LDA gives perovskite RbCoF3 (remark: in its own antiferromagnetic order) a net moment of 0.0 μB per atom.